compound	symmetry	case	theory	result
(100) Ti5C2N3 surface	C2/m	film 6.7 angstroms in thickness	optB88-vdW	calculated electronic band gap 0.0 eV
Li4ScNbN4	P2/m	-	GGA-PBEsol	mean interatomic distance between lithium and its 7 nearest neighbouring atoms 2.148 Å